{"compound": "monoclinic ZrO2", "space_group": "P21/c", "system": "Ge on Zr's site next to Ge on Zr's site, in its lowest form at each charge", "method": "HSE06", "remark": "not checked against measurements", "ε(0/-2) − E_VBM at ΔV/V = -1.5% (hydrostatic) [eV]": 3.884, "ε(0/-2) − E_VBM at ΔV/V = +1.5% (hydrostatic) [eV]": 3.717, "Fermi level above E_V at which the stable charge state changes between 0 and -2, with -2% biaxial strain in the (001) plane [eV]": 4.162, "Fermi level above E_V at which the stable charge state changes between 0 and -2, with +2% biaxial strain in the (001) plane [eV]": 3.537, "ε(0/-2) − E_VBM under [100] uniaxial stress at -1% strain [eV]": 3.853, "ε(0/-2) − E_VBM under [100] uniaxial stress at +1% strain [eV]": 3.731}